First-principles data

monoclinic Sc6SiSe5 in C2/m by DFT-r2SCAN → enthalpy of formation -1.7 eV per atom
P63mc GaN(10-10) on Fm-3m SrO(100) by r2SCAN+rVV10 with HSE06 band edges → hole barrier from the film into the substrate 1.21 eV, electron barrier from the substrate into the film -0.362 eV
cubic Li2Se(111)/monoclinic As2Te3(001) by r2SCAN+rVV10 → work of separation per unit area 0.340 J/m², closest atomic contact across the interface 2.68 angstrom, interfacial dipole shift -0.548 eV
hexagonal MgTe(11-20) on an orthorhombic Sb2S3(101) substrate by r2SCAN+rVV10 with HSE06 band edges → hole barrier from the film into the substrate 0.0388 eV, electron barrier from the substrate into the film 1.37 eV
trigonal PtSe2(0001)/monoclinic TaTe2(20-1) by r2SCAN+rVV10 → work of separation per unit area 0.380 J/m², closest atomic contact across the interface 3.52 angstrom, Φ(film) − Φ(substrate) 0.0102 eV
tetragonal GeO2(100) on a rhombohedral MgPdF6(11-20) substrate by r2SCAN+rVV10 with HSE06 band edges → hole barrier from the film into the substrate 1.42 eV, electron barrier from the substrate into the film 0.932 eV
Fm-3m LiF(100) on Pa-3 RuS2(100) by r2SCAN+rVV10 → work of separation per unit area 0.319 J/m², closest atomic contact across the interface 2.77 angstrom, interfacial dipole shift -0.152 eV
bcc Li(110)/hexagonal Sc5Ge3(10-10) by r2SCAN+rVV10 → work of separation per unit area 1.70 J/m², closest atomic contact across the interface 2.58 angstrom, Φ(film) − Φ(substrate) -1.33 eV